Calculated properties

clean Cu(100), ordered monolayer of the amine C8H19N (R-NH2 → RNH2*, R = octyl), 5.26 molecules/nm², 2 per cell
functional: optB88-vdW on rev-vdW-DF2 geometries
remark: not checked against measurements
ΔE_rxn per molecule (vs uncoated surface + gas, negative if favourable): -1.50 eV

alpha-phase Al2O3 with a clean exposed (0001) plane, ordered monolayer of the carboxylic acid C13H10O2 (R-COOH → RCOO* + H*, R = biphenyl-4-yl, H* on a surface anion), 5.11 molecules/nm², 2 per cell
functional: rev-vdW-DF2
remark: not checked against measurements
ΔE_rxn per molecule (vs uncoated surface + gas, negative if favourable): -2.81 eV
ΔE_rxn per unit area (vs uncoated surface + gas, negative if exothermic): -14.4 eV/nm²

bare (-111)-oriented monoclinic HfO2 surface, ordered monolayer of the thiol C7H8S (R-SH → RS* + H*, R = benzyl, H* on a surface anion), 4.58 molecules/nm², 2 per cell
functional: rev-vdW-DF2
remark: not checked against measurements; protons moved, so the layer isn't quite the equation's product
ΔE_rxn per molecule (vs uncoated surface + gas, negative if favourable): -1.54 eV
ΔE_rxn per unit area (vs uncoated surface + gas, negative if exothermic): -7.0 eV/nm²

clean W(110), ordered monolayer of the phosphonic acid C6H6F9O3P (R-PO(OH)2 → RPO3H* + ½ H2, R = 1H,1H,2H,2H-perfluorohexyl), 3.54 molecules/nm², 1 per cell
functional: optB88-vdW on rev-vdW-DF2 geometries
remark: not checked against measurements
ΔE_rxn per molecule (vs uncoated surface + gas, negative if favourable): -3.28 eV

clean Mo(110), ordered monolayer of the alcohol C18H38O (R-OH → RO* + ½ H2, R = octadecyl), 3.58 molecules/nm², 1 per cell
functional: BEEF-vdW on rev-vdW-DF2 geometries
remark: not checked against measurements
ΔE_rxn per molecule (vs uncoated surface + gas, negative if favourable): -2.60 eV
bare-substrate work function: 4.79 eV

bare Ru(0001), ordered monolayer of the amine C12H27N (R-NH2 → RNH2*, R = dodecyl), 4.54 molecules per nm², 2 per cell
functional: optB88-vdW on rev-vdW-DF2 geometries
remark: not checked against measurements
ΔE_rxn per molecule (vs uncoated surface + gas, negative if favourable): -2.37 eV

bare anatase TiO2(101), ordered monolayer of the phosphonic acid C12H27O3P (R-PO(OH)2 → RPO3H* + H*, R = dodecyl, H* on a surface anion), 2.58 molecules per nm², 1 per cell
functional: r²SCAN+rVV10 on rev-vdW-DF2 geometries
remark: not checked against measurements
ΔE_rxn per molecule (vs uncoated surface + gas, negative if favourable): -3.42 eV